1. Sr$_{2}$Cu (#139): HSE06 hybrid DFT (remark: without LO-TO splitting) maximum zone-center phonon frequency (no LO-TO splitting) 108 cm^-1
2. TaBiO$_{5}$ (#85): r2SCAN+D3(BJ) E$_{f}$ -1.81 eV/atom
3. Zr$_{3}$STe$_{5}$ (#156): HSE06 hybrid DFT (remark: doubtful: it includes the strain energy of another functional's geometry) E$_{f}$ -1.16 eV/atom
4. ZrPt$_{2}$SSe$_{5}$ (#156): HSE06+D3(BJ) elastic tensor component C$_{33}$ 57.61 GPa, elastic tensor component C$_{44}$ 37.28 GPa, VRH Poisson's ratio 0.206
5. YAsTe (#129): DFT (PBEsol) calculated density 6.696 g/cm^3, ⟨d$_{NN}$⟩ 2.972 Å, lattice constant a 4.020 Å, c lattice constant 8.945 Å, average nearest-neighbor distance at the 9-coordinate Y site 3.068 Å
6. Cs2H2FCl3 (Fmm2), +2.4% uniaxial strain along [100], other dimensions held: DFT (PBEsol) calculated smallest valence-to-conduction band gap at the same k-point 4.843 eV
7. NbCu (P4/mmm): PET-OMat-S (machine-learned potential) elastic tensor component C$_{44}$ 80.35 GPa, VRH Poisson's ratio 0.365, polycrystalline longitudinal elastic wave velocity v$_{l}$ 4.740 km/s, polycrystalline transverse sound velocity 2.184 km/s, Θ$_{D}$ (elastic) 295.9 K
8. Ti4GaSi (I422): optB86b-vdW (remark: doubtful: it includes the strain energy of another functional's geometry) E$_{f}$ -0.50 eV/atom